Calculated properties

KLiS, thin film exposing the (100) face, thickness t ≈ 13 Å / LDA / ionization energy 4.06 eV